ZrNbSb (space group Pnma) / r²SCAN / formation energy: -0.62 eV atom⁻¹